DFT results

DFT-r2SCAN gives an O atom (bonded to 3 In at 2.03 to 2.11 Å) in amorphous oxide of In and Zn in the atomic ratio 1:1 (pristine, quenched model 4) (remark: such values missed their lab check; a learned potential made the glass) a C_Q(¹⁷O) of 5.04 MHz and a ηQ of 0.20.
DFT-r2SCAN predicts that an O atom (bonded to 4 In at 2.07 to 2.32 Å) in amorphous 5:1:6 indium-gallium-zinc oxide (pristine, quenched model 3) (remark: such values missed their lab check; a learned potential made the glass; the sign means little, as η is near 1) has a C_Q(¹⁷O) of -1.69 MHz and a ηQ of 0.96.
LAK on r2SCAN geometries gives an O atom (bonded to 3 In and 1 Zn; 3.72 Å from the defect) at interstitial H (charge -1; as a hydroxyl; nearest metals Ga at 2.4 Å, In at 2.6 Å, In at 2.7 Å, Zn at 3.3 Å and In at 3.6 Å) in amorphous In-Ga-Zn oxide (In:Ga:Zn = 3:1:2) (remark: such values missed their lab check; a learned potential made the glass; it may ionize in a larger cell; metals trap two of the electrons, and in HSE06 such forms are almost never as stable as charge +1) a C_Q(¹⁷O) of 3.83 MHz.
DFT-r2SCAN gives an O atom (bonded to 2 In and 1 Ga; 3.79 Å from the defect) at interstitial H (charge -1; as a hydroxyl; nearest metals Ga at 2.4 Å, In at 2.7 Å, In at 2.8 Å, In at 2.8 Å and In at 3.2 Å) in amorphous oxide of In and Ga in the atomic ratio 2:1 (remark: such values missed their lab check; a learned potential made the glass; it may ionize in a larger cell; metals trap two of the electrons, and in HSE06 such forms are almost never as stable as charge +1) a C_Q(¹⁷O) of 5.16 MHz and a ηQ of 0.45.
r2SCAN with semicore states gives an O atom (bonded to 2 In and 1 Zn at 1.85 to 2.10 Å) in amorphous InGaZnO4 of low density (5.24 g/cm³) (defect-free, quenched sample 3) (remark: such values missed their lab check; a learned potential made the glass) a C_Q(¹⁷O) of 4.83 MHz.
DFT-r2SCAN predicts that an O atom (bonded to 2 Ga and 1 Zn; 3.22 Å from the defect) at an O vacancy holding two H (charge +2; as one H on metal and a hydroxyl; the missing O was bonded to 3 Ga; nearest metals Ga at 1.6 Å, Ga at 2.0 Å, Ga at 2.3 Å, Zn at 3.1 Å and Ga at 3.2 Å) in amorphous oxide of Ga and Zn in the atomic ratio 2:1 (remark: such values missed their lab check; a learned potential made the glass) has a C_Q(¹⁷O) of 5.50 MHz and a ηQ of 0.27.
LAK on r2SCAN geometries gives an O atom (bonded to 4 In; to 3 In without the defect; 2.47 Å from the defect) at interstitial H (charge -1; as H on metal; nearest metals In at 1.9 Å, In at 1.9 Å, In at 2.6 Å, In at 2.6 Å and In at 3.8 Å) in glassy In2O3 (remark: such values missed their lab check; a learned potential made the glass; usually not the lowest form at this charge) a C_Q(¹⁷O) of -2.36 MHz.
LAK on r2SCAN geometries gives an O atom (of a hydroxyl; neighbours Zn at 2.08 Å (which has 5 O), In at 2.29 Å (4 O); H at 0.967 Å; 0.97 Å from the defect) at interstitial H (charge -1; as a hydroxyl; nearest metals Zn at 2.5 Å, In at 2.7 Å, Ga at 2.7 Å, Ga at 2.9 Å and Ga at 3.0 Å) in amorphous 2:1:2 indium-gallium-zinc oxide (remark: such values missed their lab check; a learned potential made the glass; it may ionize in a larger cell; metals trap two of the electrons, and in HSE06 such forms are almost never as stable as charge +1; includes a lasting rearrangement of the glass) a C_Q(¹⁷O) of -7.31 MHz and a ηQ of 0.26.
DFT-r2SCAN predicts that an O atom (bonded to 3 In and 1 Zn; 2.42 Å from the defect) at an O vacancy (charge 0; the missing O was bonded to 2 In and 2 Zn; nearest metals In at 1.5 Å, Zn at 1.9 Å, In at 2.6 Å, Zn at 3.0 Å and Zn at 3.0 Å) in amorphous oxide of In and Zn in the atomic ratio 1:2 (remark: such values missed their lab check; a learned potential made the glass; the sign means little, as η is near 1) has a C_Q(¹⁷O) of 2.52 MHz and a ηQ of 0.95.
DFT-r2SCAN gives an O atom (bonded to 4 In; 2.64 Å from the defect) at interstitial H (charge -1; as H on metal; nearest metals In at 1.9 Å, In at 2.0 Å, In at 2.7 Å, In at 2.9 Å and In at 3.4 Å) in amorphous In-Zn oxide (In:Zn = 5:1) (remark: such values missed their lab check; a learned potential made the glass; usually not the lowest form at this charge; includes a lasting rearrangement of the glass) a C_Q(¹⁷O) of -2.92 MHz and a ηQ of 0.66.
HSE06 on r2SCAN geometries predicts that an O atom (bonded to 3 Ga; 3.59 Å from the defect) at an O vacancy (charge +2; the missing O was bonded to 3 Ga; nearest metals Ga at 1.8 Å, Ga at 2.2 Å, Ga at 2.4 Å, Ga at 2.4 Å and Ga at 3.2 Å) in amorphous Ga2O3 (remark: such values missed their lab check; a learned potential made the glass; includes a lasting rearrangement of the glass) has a C_Q(¹⁷O) of 6.27 MHz.
HSE06 on r2SCAN geometries predicts that an O atom (bonded to 3 In and 1 Zn; 3.35 Å from the defect) at an O vacancy holding one H (charge +1; as H on metal; the missing O was bonded to 1 In, 1 Ga and 2 Zn; nearest metals Zn at 1.8 Å, Zn at 2.1 Å, In at 2.5 Å, Ga at 2.9 Å and Zn at 3.4 Å) in amorphous In-Ga-Zn oxide (In:Ga:Zn = 4:2:3) (remark: such values missed their lab check; a learned potential made the glass; the sign means little, as η is near 1) has a C_Q(¹⁷O) of -2.32 MHz.
LAK on r2SCAN geometries gives an O atom (bonded to 2 Ga and 1 Zn; 3.20 Å from the defect) at an O vacancy holding two H (charge +2; as one H on metal and a hydroxyl; the missing O was bonded to 3 Ga; nearest metals Ga at 1.8 Å, Ga at 2.4 Å, Ga at 2.8 Å, Ga at 2.9 Å and Ga at 3.1 Å) in amorphous 1:4:1 indium-gallium-zinc oxide (remark: such values missed their lab check; a learned potential made the glass) a C_Q(¹⁷O) of 4.61 MHz.
DFT-r2SCAN predicts that an O atom (bonded to 1 In and 2 Ga at 1.80 to 2.19 Å) in amorphous 2:3:1 indium-gallium-zinc oxide (pristine, quenched model 1) (remark: such values missed their lab check; a learned potential made the glass) has a C_Q(¹⁷O) of 4.37 MHz and a ηQ of 0.53.
HSE06 on r2SCAN geometries predicts that an O atom (bonded to 1 Ga and 3 Zn; 2.86 Å from the defect) at an O vacancy holding one H (charge +1; as H on metal; the missing O was bonded to 2 Ga and 1 Zn; nearest metals Ga at 1.9 Å, Zn at 1.9 Å, Ga at 2.4 Å, Ga at 2.4 Å and Ga at 3.4 Å) in amorphous 2:1:1 indium-gallium-zinc oxide (remark: such values missed their lab check; a learned potential made the glass) has a C_Q(¹⁷O) of -3.01 MHz.
DFT-r2SCAN predicts that an O atom (bonded to 4 Zn; to 1 In and 3 Zn without the defect; 3.57 Å from the defect) at an O vacancy holding two H (charge +2; as one H on metal and a hydroxyl; the missing O was bonded to 1 In and 3 Zn; nearest metals Zn at 1.9 Å, Zn at 1.9 Å, In at 2.4 Å, Zn at 2.5 Å and Zn at 3.0 Å) in amorphous oxide of In and Zn in the atomic ratio 1:3 (remark: such values missed their lab check; a learned potential made the glass; the sign means little, as η is near 1) has a C_Q(¹⁷O) of 1.58 MHz and a ηQ of 1.
DFT-r2SCAN predicts that an O atom (bonded to 2 In and 2 Zn; 3.06 Å from the defect) at an O vacancy holding one H (charge -1; as H on metal; the missing O was bonded to 1 In, 2 Ga and 1 Zn; nearest metals Ga at 1.3 Å, In at 1.7 Å, Zn at 2.7 Å, Ga at 3.1 Å and Zn at 3.3 Å) in amorphous 2:1:3 indium-gallium-zinc oxide (remark: such values missed their lab check; a learned potential made the glass; metals trap two of the electrons, and in HSE06 such forms are almost never as stable as charge +1; the sign means little, as η is near 1) has a C_Q(¹⁷O) of -1.99 MHz and a ηQ of 0.93.
HSE06 on r2SCAN geometries gives an O atom (bonded to 4 Zn; 3.03 Å from the defect) at an O vacancy (charge 0; the missing O was bonded to 1 Ga and 3 Zn; nearest metals Zn at 1.5 Å, Ga at 1.6 Å, Zn at 2.2 Å, Zn at 2.6 Å and Zn at 2.8 Å) in amorphous 1:1:4 indium-gallium-zinc oxide (remark: such values missed their lab check; a learned potential made the glass; includes a lasting rearrangement of the glass; the sign means little, as η is near 1) a C_Q(¹⁷O) of -2.58 MHz.
HSE06 on r2SCAN geometries predicts that an O atom (bonded to 2 Ga and 1 Zn at 1.84 to 1.93 Å) in amorphous oxide of Ga and Zn in the atomic ratio 1:5 (pristine, quenched model 2) (remark: such values missed their lab check; a learned potential made the glass) has a C_Q(¹⁷O) of 5.56 MHz.
HSE06 on r2SCAN geometries gives an O atom (bonded to 2 In and 1 Ga; 3.59 Å from the defect) at interstitial H (charge -1; as a hydroxyl; nearest metals Ga at 2.7 Å, In at 2.7 Å, In at 2.8 Å, In at 2.9 Å and In at 3.1 Å) in amorphous 2:2:1 indium-gallium-zinc oxide (remark: such values missed their lab check; a learned potential made the glass; metals trap two of the electrons, and in HSE06 such forms are almost never as stable as charge +1) a C_Q(¹⁷O) of 4.59 MHz.
DFT-r2SCAN gives an O atom (bonded to 1 In and 2 Ga; 2.44 Å from the defect) at an O vacancy holding one H (charge -1; as H on metal; the missing O was bonded to 1 In and 3 Ga; nearest metals Ga at 1.8 Å, Ga at 2.2 Å, In at 2.2 Å, Ga at 2.4 Å and Ga at 3.0 Å) in amorphous 1:3:2 indium-gallium-zinc oxide (remark: such values missed their lab check; a learned potential made the glass; metals trap two of the electrons, and in HSE06 such forms are almost never as stable as charge +1; includes a lasting rearrangement of the glass) a C_Q(¹⁷O) of 5.45 MHz and a ηQ of 0.69.
LAK on r2SCAN geometries predicts that an O atom (bonded to 3 In and 1 Ga; to 2 In and 1 Ga without the defect; 2.82 Å from the defect) at interstitial H (charge -1; as a hydroxyl; nearest metals Ga at 2.4 Å, In at 2.4 Å, Zn at 2.6 Å, In at 2.8 Å and In at 3.1 Å) in amorphous 10:1:1 indium-gallium-zinc oxide (remark: such values missed their lab check; a learned potential made the glass; metals trap two of the electrons, and in HSE06 such forms are almost never as stable as charge +1; includes a lasting rearrangement of the glass) has a C_Q(¹⁷O) of 2.48 MHz.
DFT-r2SCAN predicts that an O atom (bonded to 1 In and 2 Ga; 2.84 Å from the defect) at an O vacancy holding one H (charge -1; as H on metal; the missing O was bonded to 3 In; nearest metals In at 1.7 Å, In at 1.9 Å, In at 2.4 Å, Ga at 3.4 Å and In at 3.4 Å) in amorphous oxide of In and Ga in the atomic ratio 1:1 (remark: such values missed their lab check; a learned potential made the glass; metals trap two of the electrons, and in HSE06 such forms are almost never as stable as charge +1) has a C_Q(¹⁷O) of 5.76 MHz and a ηQ of 0.47.
DFT-r2SCAN predicts that an O atom (bonded to 4 Zn at 1.93 to 2.08 Å) in amorphous 1:1:2 indium-gallium-zinc oxide (pristine, quenched model 5) (remark: such values missed their lab check; a learned potential made the glass) has a C_Q(¹⁷O) of 1.69 MHz and a ηQ of 0.22.
DFT-r2SCAN gives an O atom (bonded to 3 In and 1 Ga; 2.70 Å from the defect) at an O vacancy holding one H (charge -1; as H on metal; the missing O was bonded to 4 In; nearest metals Ga at 1.6 Å, In at 2.2 Å, In at 2.3 Å, In at 2.6 Å and In at 3.7 Å) in amorphous oxide of In and Ga in the atomic ratio 3:1 (remark: such values missed their lab check; a learned potential made the glass; it may ionize in a larger cell; metals trap two of the electrons, and in HSE06 such forms are almost never as stable as charge +1) a C_Q(¹⁷O) of 3.57 MHz and a ηQ of 0.67.
HSE06 on r2SCAN geometries predicts that an O atom (bonded to 1 In and 2 Ga; 2.83 Å from the defect) at an O vacancy (charge 0; the missing O was bonded to 2 Ga and 1 Zn; nearest metals Zn at 1.6 Å, Ga at 1.6 Å, Ga at 1.6 Å, Ga at 3.1 Å and Ga at 3.3 Å) in amorphous 1:2:1 indium-gallium-zinc oxide (remark: such values missed their lab check; a learned potential made the glass) has a C_Q(¹⁷O) of 5.57 MHz.
DFT-r2SCAN gives an O atom (bonded to 1 In, 1 Ga and 2 Zn; 3.66 Å from the defect) at an O vacancy (charge +2; the missing O was bonded to 4 Zn; nearest metals Zn at 2.2 Å, Zn at 2.3 Å, Zn at 2.5 Å, Zn at 2.6 Å and Zn at 2.7 Å) in amorphous 1:3:6 indium-gallium-zinc oxide (remark: such values missed their lab check; a learned potential made the glass) a C_Q(¹⁷O) of 2.50 MHz and a ηQ of 0.68.
DFT-r2SCAN gives an O atom (bonded to 2 In and 1 Ga; 2.87 Å from the defect) at an O vacancy holding two H (charge 0; as two H on metals; the missing O was bonded to 2 In, 1 Ga and 1 Zn; nearest metals Zn at 1.9 Å, Ga at 2.1 Å, In at 2.5 Å, In at 3.1 Å and In at 3.6 Å) in amorphous 3:2:1 indium-gallium-zinc oxide (remark: such values missed their lab check; a learned potential made the glass) a C_Q(¹⁷O) of 5.17 MHz and a ηQ of 0.64.
LAK on r2SCAN geometries gives an O atom (bonded to 2 Ga and 1 Zn; 2.98 Å from the defect) at interstitial H (charge +1; as a hydroxyl; nearest metals Ga at 2.4 Å, Zn at 2.4 Å, Ga at 2.6 Å, Ga at 3.1 Å and Ga at 3.2 Å) in amorphous Ga-Zn oxide (Ga:Zn = 5:1) (remark: such values missed their lab check; a learned potential made the glass; the sign means little, as η is near 1) a C_Q(¹⁷O) of -4.75 MHz.